Calculated properties

crystal, space group, case, functional, remark, calculated band gap [eV], expt.
Al4Cu2Co, #166, "(11-20) face, 4.1 Å slab", PBEsol+DMFT, -, 0.00, -
Pt4W, #87, "(110) face, 4.4 Å slab", hybrid DFT (HSE06), -, 0.00, -
Sr2RaS3, #164, "(11-20) face, 8.7 Å slab", HISS, -, 3.34, -
Rh3ScY2, -, "(010)-oriented film, ~14 Å thick ({110} of the parent cubic lattice), outermost Rh replaced by Ir", DFT-PBEsol, -, 0.00, -
TiRu2Ge, Fm-3m, "(110) surface, 10.6 Å film", hybrid DFT (HSE06), -, 0.00, -
alpha-lead dioxide, #60, -, r2SCAN+rVV10, -, 0.00, "PbO2 (β, P42/mnm): optical gap 1.7 eV"
MgZnS2, Pnma, "(001) surface, 13.7 Å film", DFT (r2SCAN), -, 2.85, -
ZnCaBa, -, "(110)-oriented film, roughly 11 Å in thickness, outermost Ba sites occupied by Sr", hybrid DFT (HSE06), -, 0.00, -
BiIn2IrO8, #65, "(010) face, 3.5 Å slab", hybrid DFT (HSE06), not the ground state, 1.13, -
CoPd3PtNi4, Fmm2, -, hybrid DFT (HSE06), -, 0.00, -
Li3BrI2, #44, -, hybrid DFT (HSE06), -, 5.26, -
Y4CTe2, #12, "(001) face, 21.8 Å slab", hybrid DFT (HSE06), -, 0.00, -
InAg2MgBa, #119, "(100) face, 4.5 Å slab", r2SCAN+SOC, -, 0.00, -
RuSrGe3, #107, "(100) face, 11.1 Å slab", hybrid DFT (HSE06), -, 0.00, -
InNb4Te4Se4, #216, "(001) face, 11.0 Å slab", hybrid DFT (HSE06), -, 0.00, -
Y4AlSe2, Cmcm, -, HISS, -, 0.00, -